{"formula": "SnAsSe3", "case": "sheet", "xc": "r2SCAN", "electronic DOS in a window of about ±0.2 eV centered on the Fermi energy [states/eV per atom]": 0.486}
{"formula": "Ni3GeTe2", "case": "sheet, two layers, turned 180°, Te over Ge", "xc": "r²SCAN+rVV10", "electronic DOS in a window of about ±0.2 eV centered on the Fermi energy [states/eV per atom]": 0.542, "interlayer binding energy of the bilayer [J/m^2]": 0.479}
{"formula": "TaNbCSe2", "case": "two-dimensional (2D) nanosheet, bilayer, 0° twist, Se atop Se", "xc": "LDA", "remark": "doubtful", "electronic DOS in a window of about ±0.2 eV centered on the Fermi energy [states/eV per atom]": 0.234}